Computed values

Task: estimate the PBE+D3(BJ) result for WMoS3Se (space group P3m1) (biaxial ε∥ = +2%, (0001) plane).
Answer: strain normal to the (0001) plane -0.674 %

Q: What does rev-vdW-DF2 give for VSeTe (space group P-6m2) (biaxial ε∥ = -3.6%, (0001) plane)?
A: The strain normal to the (0001) plane is 3.266 %.

Q: What does DFT (PBEsol) give for LiCaGaAs2 (space group P3m1) (biaxial ε∥ = -2.4%, (0001) plane)?
A: The strain normal to the (0001) plane is 1.363 %.

Q: What does DFT (r2SCAN) give for PtCu (space group P3m1) (biaxial ε∥ = +1.5%, (0001) plane)?
A: The strain normal to the (0001) plane is -1.327 %.

Q: What does DFT (PBEsol) give for α-lithium metaaluminate (biaxial ε∥ = +0.5%, (0001) plane)?
A: The strain normal to the (0001) plane is -0.124 %.

Task: estimate the DFT (PBE) result for InGaAl3N5 (space group R3m) (-2% biaxial strain in the (0001) plane).
Answer: strain normal to the (0001) plane 0.827 %

Q: What does DFT (r2SCAN) give for Ru3SiGe4 (space group P3m1) (biaxial ε∥ = -1.5%, (0001) plane)?
A: The strain normal to the (0001) plane is 1.388 %.

Task: estimate the rev-vdW-DF2 result for InGa3N3Sb (space group P3m1) (biaxial ε∥ = -1.5%, (0001) plane).
Answer: strain normal to the (0001) plane 0.421 %

Task: estimate the DFT (PBEsol) result for SnSi5C6 (space group R3) (biaxial ε∥ = +1.6%, (0001) plane).
Answer: strain normal to the (0001) plane -0.383 %

Task: estimate the DFT (PBEsol) result for Nb2CN (space group R-3m) (-0.75% biaxial strain in the (0001) plane).
Answer: strain normal to the (0001) plane 0.688 %

Task: estimate the DFT (r2SCAN) result for Ti3VAl2C2 (space group P3m1) (+2% biaxial strain in the (0001) plane).
Answer: strain normal to the (0001) plane -1.104 %

Task: estimate the PBE+D3(BJ) result for HfSSe (space group P3m1) (biaxial ε∥ = +1.5%, (0001) plane).
Answer: strain normal to the (0001) plane -0.626 %

Task: estimate the DFT (r2SCAN) result for Sn3C2Ge (space group P63mc) (-1.5% biaxial strain in the (0001) plane).
Answer: strain normal to the (0001) plane 0.657 %

Q: What does DFT (PBE) give for wurtzite GaP (space group P63mc) (+0.75% biaxial strain in the (0001) plane)?
A: The strain normal to the (0001) plane is -0.256 %.

Q: What does DFT (PBE) give for TaNb3C4 (space group P-6m2) (biaxial ε∥ = +2.4%, (0001) plane)?
A: The strain normal to the (0001) plane is -0.789 %.

Q: What does DFT (PBEsol) give for CdZnO2 (space group P3m1) (biaxial ε∥ = -2.25%, (0001) plane)?
A: The strain normal to the (0001) plane is 2.120 %.